Calculated properties

Q: What does r2SCAN meta-GGA give for Tc₂In₂O₇ (Fd3̄m, no. 227)?
A: The crystal density is 7.01 g/cc, the decomposition energy ΔE_d (compound minus competing phases) is 43 meV per atom and the E_coh is 5.09 eV/atom.

Q: What does r2SCAN+rVV10 give for AuYF₆ (P4/ncc, no. 130)?
A: The crystal density is 6.33 g/cc, the decomposition energy ΔE_d (compound minus competing phases) is 13 meV per atom and the E_coh is 4.53 eV/atom.